Simulation summary

Calculations on CdMgPd3Si (R3m) with r2SCAN yield a density of states within about 0.4 eV of the Fermi level of 0.259 states/eV per atom.

Calculations on Al2InN4Sc (P-4m2) (at a pressure of 15 GPa) with r2SCAN yield a lattice constant a of 3.201 Å, a lattice constant c of 9.127 Å, a density of 4.790 g/cm³, a mean distance to the nearest neighbour of 1.921 Å, a shortest distance from In to its first shell of neighbours of 2.094 Å and a longest distance from In to its first shell of neighbours of 2.094 Å.

With MACE-MPA-0 (machine-learned potential), we obtain for YNbO4 (Cmmm) a bulk modulus of 161 GPa.

Calculations on C6Hf5Nb (P-3m1) with LDA yield a theoretical band gap of 0.00 eV.

With LDA, we obtain for S3Ti2 (R-3m) a volume of 16.3 Å³/atom.

With r2SCAN, we obtain for AlGa3P2Sb2 (Pmm2) a hole mass (harmonic mean over directions) of 0.163 m_e.

With r2SCAN, we obtain for GaIn2N4Sc (C2/m) a volume of 11.6 Å³/atom.

With DD-RSH-CAM, we obtain for spinel CdO4Rh2 (lattice fixed to that of ZnRh2O4) a theoretical smallest direct gap of 3.879 eV.

With MACE-MPA-0+D3(BJ) (machine-learned potential), we obtain for cinnabar-type HgSe (under biaxial strain of +3% in the (11-20) plane, other dimensions fixed) a lowest optical phonon at the zone centre (negative if imaginary) of 16.70 cm⁻¹.

With LDA, we obtain for Al3C2GaO2 (Fmm2) (under uniaxial strain of +1.6% in the [010] direction) a volume of 11.2 Å³/atom.

With r2SCAN, we obtain for Hg2In2Sr (I4/mmm) a density of states within about 0.2 eV of the Fermi level of 0.355 states/eV per atom.

With MS-B86bl, we obtain for PTiW (Pmmn) (remark: doubtful: it includes the strain energy of another functional's geometry) a formation energy of -0.58 eV/atom.

Calculations on Al2Cd3Te6 (R3) with PBEsol yield a lowest optical phonon at the zone centre (negative if imaginary) of 34.25 cm⁻¹, a mean electronic relative permittivity of 8.069 and a long-wavelength refractive index (mean over directions) of 2.841.

With AM05, we obtain for Cd3S4Zn (P-43m) a theoretical band gap of 1.46 eV.

With r2SCAN+D3(BJ), we obtain for AgAlS2Se2Zn2 (Fmm2) an electron effective mass of 0.19 m_e.

With HSE06, we obtain for Rb2MgCdF6 (Fm-3m) (+0.75% biaxial strain in the (001) plane) a theoretical smallest direct gap of 7.316 eV.

With PBEsol, we obtain for ScGaAlN3 (Imm2) (remark: without LO-TO splitting) a highest zone-center phonon of 633 cm-1.

Calculations on La2PtS (R-3m) with HSE06 yield a volume of 27.1 Å³/atom.

With PBEsol, we obtain for Nb3Rh2Ti (P4mm) (lattice fixed to that of Hf3TiRh2) a density of states within about 0.2 eV of the Fermi level of 1.227 states/eV per atom.

With r2SCAN+SOC, we obtain for CdCu2S2SnTe2 (Fmm2) (at a pressure of 2 GPa) a volume of 24.7 Å³/atom.

Calculations on CuGaNi2 (P4/mmm) (+4.5% [110]/[001] shear strain) with PET-OMat-S (machine-learned potential) (remark: without LO-TO splitting) yield a highest zone-center phonon of 278 cm-1.

Calculations on AsInS (P21/m) with BEEF-vdW yield a shear modulus (Hill average) of 20.38 GPa, a Young's modulus (Hill average) of 49.01 GPa, a Poisson's ratio (Hill average) of 0.202, a longitudinal speed of sound in a polycrystal of 3.298 km/s, a transverse speed of sound in a polycrystal of 2.015 km/s and an elastic Debye temperature of 228.2 K.

With PBEsol, we obtain for CdSeTeZn (R3m) ((10-10) biaxial strain, ε = +1.6%) a volume of 28.5 Å³/atom.

Calculations on Be2Se3Zn (Cc) ((001) biaxial strain, ε = +3.6%) with PBEsol yield an energy relative to the unstrained cell of 23.41 meV/atom and a mean in-plane stress, positive in tension of 5.293 GPa.

With r2SCAN+rVV10, we obtain for HfS3SeW (P3m1) (remark: without LO-TO splitting) a highest zone-center phonon of 354 cm-1.

With N12, we obtain for C2HfTiW (R3m) a formation energy of -0.64 eV/atom.

With r2SCAN, we obtain for Bi2CrCuO6 (C2/m) a lowest optical phonon at the zone centre (negative if imaginary) of -58.24 cm⁻¹.

With AM05, we obtain for Mn6NbTa2V3 (Cmmm) (remark: doubtful: it includes the strain energy of another functional's geometry) an energy of mixing from NbVMn2 and TaVMn2 in the P4/mmm structure of 0.381 meV/atom.

With PBEsol+D3(BJ), we obtain for GaPSe4 (P-42c) (at 0.5 GPa) (remark: doubtful: it relaxed to a cell whose proportions differ from the given one's by over 8%) a theoretical band gap of 0.98 eV.

With PBEsol, we obtain for Sc2Te3 (Immm) a shear modulus (Hill average) of 26.06 GPa, a Young's modulus (Hill average) of 62.52 GPa, a Poisson's ratio (Hill average) of 0.200, a longitudinal speed of sound in a polycrystal of 3.569 km/s, a transverse speed of sound in a polycrystal of 2.187 km/s and an elastic Debye temperature of 234.4 K.

With PBEsol, we obtain for ZnPt2In (Pmm2) (-0.5% biaxial strain in the (010) plane) a density of states within about 0.2 eV of the Fermi level of 0.266 states/eV per atom, a mean Fermi velocity of 10.68 10⁵ m/s, an energy relative to the unstrained cell of 0.590 meV/atom and a mean in-plane stress, positive in tension of -1.319 GPa.

Calculations on Hg4Se5Zn (I-4) with HSE06 yield a theoretical smallest direct gap of 0.243 eV.